Calculated properties

crystal, space group, method, remark, highest phonon wavenumber at q = 0 (without LO–TO splitting) [1/cm]
Zn5S3SeTe, "Imm2, orthorhombic", GGA-PBEsol, without LO-TO splitting, 311
MgCd2ZnS4, "P3m1, trigonal", GGA-PBEsol, without LO-TO splitting, 367
Pt2SSe2Te, "P3m1, trigonal", PBE+D3(BJ), without LO-TO splitting, 278
ZnSnPAs, R3m, GGA-PBE, without LO-TO splitting, 302
Ga3PAsSb, "Imm2, orthorhombic", MACE-MPA-0 (machine-learned potential), without LO-TO splitting, 321
Pd2GeSi, P21/m, MACE-MPA-0 (machine-learned potential), without LO-TO splitting, 300
In2SeS, "Pmn21, orthorhombic", GGA-PBEsol, without LO-TO splitting, 291
CaMgH4, "P21/m, monoclinic", MACE-MPA-0 (machine-learned potential), without LO-TO splitting, 1398
Na2LiSn, "P63/mmc, hexagonal", PET-OMat-S (machine-learned potential), without LO-TO splitting, 274
Ti6CN5, C2/m, PET-OMat-S (machine-learned potential), without LO-TO splitting, 672
GeSi3C3Sn, "Cm, monoclinic", PET-MAD-S 1.6 (machine-learned potential), without LO-TO splitting, 721
NaLiO4, "P2/m, monoclinic", MACE-MPA-0 (machine-learned potential), without LO-TO splitting, 1107